Calculated properties

Compound, Symmetry, System, Method, Remark, Result
beta-ClCu, -, -0.5% biaxial strain in the (0001) plane, DFT (PBE), -, ε_zz (z normal to the (0001) plane) 0.528 %
rhombohedral Mn₃RuTe₈, "R-3, no. 148", -, optB88-vdW, -, N(E) within ~0.4 eV of E_F 0.607 states/eV per atom; spin polarisation of the electronic states near the Fermi level -72.51 %; largest single-site spin moment (m_max) 1.275 Bohr magnetons
Y2HfTiO7, Cm, -, HSEsol, -, theoretical band gap 5.89 eV
monoclinic MgO₃Si, "C2/m, no. 12", +1.5% uniaxial strain along [010], DFT (PBE), -, largest O–ligand distance in the first coordination shell 1.726 Å; average strain perpendicular to the loading direction -0.437 %
cubic Bi₂CaLaO₆, "Fm-3m, no. 225", -, MACE-MPA-0 (machine-learned potential), -, polycrystalline longitudinal sound velocity 4.659 km/s; S-wave velocity of the polycrystalline material 2.239 km/s; elastic Debye temperature θ_D 292.0 K
rhombohedral AlBi₃O₆, "R3, no. 146", -, SevenNet-0 (machine-learned potential), without LO-TO splitting, maximum zone-center phonon frequency (no LO-TO splitting) 595 cm-1
rhombohedral Bi₂FeO₆Ru, "R3, no. 146", -1.6% uniaxial strain along [0001], DFT (PBE), -, N(E) within ~0.2 eV of E_F 0.712 states/eV per atom; largest single-site spin moment (m_max) 3.683 Bohr magnetons; stress along the uniaxial loading direction (positive for tension) -0.808 GPa
beta-Si₂Sr, -, -, PET-OMat-S (machine-learned potential), -, Voigt–Reuss–Hill shear modulus 35.21 GPa; polycrystalline Young's modulus (Hill) 87.16 GPa; relative energy E_rel (reference: P4332 structure) -22.35 meV atom⁻¹; ν_H 0.238; polycrystalline longitudinal sound velocity 5.443 km/s; S-wave velocity of the polycrystalline material 3.193 km/s